When a surface Y atom (bonded to 5 O, and to O of the adsorbate; 1.5 Å below the adsorbate-free surface's top heavy atom) beside reacted acetylacetone (enol) (split into C5H7O2 (on Y) and H (on O)) on hydroxylated bixbyite Y$_2$O$_3$(111) surface with 3.1 bridging OH groups per nm² (0.52 nm⁻² coverage) is calculated with r2SCAN on r2SCAN+rVV10 geometries (remark: other products may be lower), the Bader charge of Y (ground state) is 2.22 e and the Bader charge of Y (with the core hole, counting its charge) is 2.52 e.